{"formula": "La12ThAl3N6", "sg": "P4/mmm", "xc": "DFT (r2SCAN)", "crystal density [g/cm^3]": 6.33, "atomisation energy per atom [eV atom⁻¹]": 5.24, "density of states at the Fermi energy [per eV per atom]": 0.474}